Task: estimate the r²SCAN+U result for MgMnV4O12 (C2).
Answer: mh* along [10−1] 11 m_0, effective hole mass parallel to b 17 m_0 and hole effective mass at 24° from the normal to the ab plane 32 m_0

Task: estimate the r²SCAN+U shifted to the HSE06 gap result for K3Ni2AsO6 (C2/m).
Answer: refractive index at 589 nm normal to the ab plane 1.86, index of refraction for b-polarized light (589 nm) 1.94 and refractive index along the a axis at 589 nm 1.94

Task: estimate the r²SCAN+rVV10 result for PSeAt (P21/c).
Answer: Bader volume averaged over P sites 21.3 Å^3, Bader volume averaged over Se sites 28.3 Å^3 and Bader volume averaged over At sites 43.6 Å^3

Task: estimate the r²SCAN+rVV10 result for C13H19BO3 (P-1).
Answer: EFG Vzz (B) 2.82 ×10²¹ V/m², EFG asymmetry parameter η at the B site 0.56, abs(CQ) for B 2.76 MHz and highest NQR transition frequency for B 1.45 MHz